Simulation summary

Compound & Case & Functional & Remark & Result \\
\hline
dimerized Si(100)-(2×1), θ(H) = 1 ML, one H on every dimer atom & reaction Si-H* + Si2Cl6 → Si-Si(SiCl3)Cl2* + HCl (ligand exchange on a hydrogen-ended surface; SiCl3 = trichlorosilyl), lateral cell area of 1.18 nm² & ωB97M-V//r2SCAN+rVV10 & not checked against measurements & E$_{ads}$ before reaction (negative = bound) -0.64 eV; E(separated products) − E(separated reactants) 0.27 eV; reaction energy at the most stable site found, from separated reactants to separated products 0.18 eV; energy of the adsorbed products relative to the separated reactants, before desorption 0.21 eV; energy required to desorb the gaseous product 0.06 eV \\
α-cristobalite SiO2(101) with 4.9 single silanols per nm² & reaction O-AlMe(OiPr)* + NH3 → O-Al(NH2)(OiPr)* + CH4 (co-reactant's ligand exchange; following O-H* + AlMe2(OiPr) → O-AlMe(OiPr)* + CH4; the grafted Al is bonded to one O and one OH of the surface), 1.63 nm² cell & HSE06-D3(BJ)//r2SCAN+rVV10 & not checked against measurements & E$_{ads}$ before reaction (negative = bound) -0.89 eV; E(separated products) − E(separated reactants) -0.67 eV; reaction energy at the most stable site found, from separated reactants to separated products -0.86 eV; energy of the adsorbed products relative to the separated reactants, before desorption -0.84 eV; energy required to desorb the gaseous product 0.17 eV \\
Si0.5Ge0.5(100)-(2×1), with one H on each dimer atom & etch step (*Ge)2(*GeH)SiH + HF(g) → (*Ge)2SiHF + *GeH2 (HF breaking the Si-Ge dimer bond), at a site where one Si atom starts bonded to H at 1.49, Ge at 2.38, Ge at 2.39, Ge at 2.44 Å, 1.22 nm² cell & RPBE//r2SCAN+rVV10 & not checked against measurements; one random arrangement of the alloy & E$_{ads}$ before reaction (negative = bound) 0.04 eV; E(product) − E(separated reactants) -0.66 eV \\